DFT results

Sr2Au2Ge3 (P21/m), neutral missing germanium atom (v_Ge) (3-fold site), 28-atom host supercell, chemical potentials taken from the elemental phases by MACE-MPA-0 (machine-learned potential) -> formation energy 0.6 eV
CuAgZnSnS4 (P21) by revM06 (remark: doubtful: it includes the strain energy of another functional's geometry) -> energy of mixing ΔE_mix (reference states: Cu2ZnSnS4 and Ag2ZnSnS4, both in space group Pmc21) 3.345 meV per atom
BaSrTe2 (R-3m) by DFT (PBEsol) -> formation energy per atom -1.8 eV/atom
Cd6S5Se (C222), neutral missing cadmium atom (v_Cd) (next to 4 S), simulation box of 24 atoms by MGGAC (remark: doubtful: the moment doesn't fit the electron count, so bands are partly filled on this k-mesh) -> total magnetic moment per cell 1.778 Bohr magnetons, maximum site-projected spin moment 0.235 Bohr magnetons
anti-CdI2-type Ti2O (P-3m1), Mn substituting for Ti, 1 in 18 by HSE06 hybrid DFT -> DOS within ~0.4 eV of EF 0.225 states/eV per atom, spin polarization near EF 8.30 %, total magnetic moment per cell 4.481 Bohr magnetons, maximum site-projected spin moment 4.091 Bohr magnetons
Hf2RuRh (P4/mmm), (110) face, 6.8 Å slab by BLYP -> DOS within ~0.2 eV of EF 0.639 states/eV per atom
Ga5Al3Se4S4 (P3m1), neutral Ga-on-S antisite (site 2 of 4), 48-atom cell, from the pure elements by r²SCAN+D3(BJ) -> formation energy 3.6 eV
ZrMn2Pd9 (P4/mmm), Cd substituting for Pd (site 4 of 4), 1 in 18 by BEEF-vdW (remark: doubtful: it includes the strain energy of another functional's geometry) -> substitution energy 0.1 eV
TiCo8 (I4/mmm), neutral titanium-on-cobalt antisite (Ti_Co) (next to 10 Co and 2 Ti), simulation box of 27 atoms by r2SCAN meta-GGA (remark: doubtful) -> average outward displacement of the defect's nearest neighbors 0.046 Å, maximum change in position of a host atom 0.120 Å
In2S3 (R-3c), Nb substituting for In, 1 in 12 by DFT (PBEsol) (remark: doubtful) -> substitution energy -0.5 eV
YSc2Hf3N6 (C2/m), (010) face, 14.4 Å slab by r2SCAN meta-GGA -> computed band-gap energy 0.0 eV
VCr2Mn (I4/mmm) by r2SCAN meta-GGA -> DOS within ~0.2 eV of EF 0.547 states/eV per atom